DFT results

Formula	System	Method	Remark	Quadrupole coupling constant C_Q of ¹¹⁵In [MHz]	Electric-field-gradient (EFG) asymmetry η
low-density amorphous structure of InGaZnO4 at 5.53 grams per cubic centimetre	In atom (neighbours O at 2.12, 2.17, 2.19, 2.24, 2.24 and 2.25 Å; nearest metal In at 3.19 Å; 2.73 Å from the defect) at interstitial H (charge +1; as a hydroxyl; nearest metals In at 2.7 Å, In at 2.7 Å, Ga at 2.9 Å, In at 3.6 Å and Ga at 4.0 Å)	HSE06 on r²SCAN geometries	such values missed their lab check, which had only other elements; a learned potential made the glass; the sign means little, as η is near 1	-173	0.91